Computed values

DFT (PBEsol) gives the (010) face of YNb2O6 in C2/m (slab thickness = 7.6 Å) a calculated energy gap of 0.25 eV.
HISS gives the (100) face of CeNi2Si2 in I4/mmm (slab thickness = 4.0 Å) a work function Φ of 3.90 eV.
r2SCAN+D3(BJ)-ATM gives AgCuAl2S4 in I-42m a mean atomic volume of 19.5 Å³ per atom.
DFT (r2SCAN) predicts that the (11-20) face of Fe3CoNi in R3m (slab thickness = 7.4 Å) (remark: not the ground state) has an electronic density of states near the Fermi level (within about 0.2 eV) of 0.754 states/eV per atom, a spin polarization around the Fermi energy of -64.84 % and a maximum spin magnetic moment on a single atom of 3.157 Bohr magnetons.
DFT (PBEsol) predicts that Sc4Zr in I4/m has a second-order elastic constant C33 of 88.45 GPa, a second-order elastic constant C44 of 43.02 GPa, a VRH Poisson's ratio of 0.287, a polycrystalline longitudinal sound velocity of 5.143 km s⁻¹, an isotropic aggregate V_S of 2.811 km s⁻¹ and a Debye temperature (elastic) of 327.9 K.
hybrid DFT (HSE06) predicts that V2S3 in R-3c has a calculated energy gap of 0.00 eV.
BEEF-vdW predicts that a tantalum atom occupying an aluminum lattice site (Ta_Al) in fluorite-type AuAl2 (sublattice concentration 1/32) (remark: doubtful) has an electronic density of states near the Fermi level (within about 0.4 eV) of 0.340 states/eV per atom.
hybrid DFT (HSE06) gives Cs2SnPbSe6 in P1 (remark: doubtful: it relaxed to a cell whose proportions differ from the given one's by over 8%) a formation enthalpy of -0.67 eV/atom.